First-principles data

1. interstitial H in amorphous In-Ga-Zn oxide (In:Ga:Zn = 1:3:2), 168-atom sample no. 7: HSE06 + transition-state theory with r2SCAN prefactors (remark: a learned potential made the glass; the activation energy is too high, to judge by measurements) diffusion activation energy of the defect (charge state +1, 100–400 °C) 1.07 eV, log₁₀(D₀ / cm² s⁻¹) for charge state +1, 100–400 °C -1.8
2. interstitial H in amorphous In2O3, 180-atom sample no. 1: DD-PBE0 + transition-state theory with r2SCAN prefactors (remark: a learned potential made the glass; the activation energy is too high, to judge by measurements) diffusion activation energy of the defect (charge state +1, 100–400 °C) 1.07 eV, log₁₀(D₀ / cm² s⁻¹) for charge state +1, 100–400 °C -2.2
3. interstitial H in amorphous InGaZnO4, 168-atom sample no. 4: DD-PBE0 + transition-state theory with r2SCAN prefactors (remark: a learned potential made the glass; the activation energy is too high, to judge by measurements; the highest saddle's energy is only estimated) diffusion activation energy of the defect (charge state +1, 100–400 °C) 1.49 eV, log₁₀(D₀ / cm² s⁻¹) for charge state +1, 100–400 °C -0.2
4. an O vacancy in amorphous In-Ga-Zn oxide (In:Ga:Zn = 1:1:2), mean over samples: DD-PBE0 + transition-state theory with r2SCAN prefactors (remark: a learned potential made the glass; not checked against measurements) diffusion activation energy of the defect (charge state +2, 100–400 °C) 1.25 eV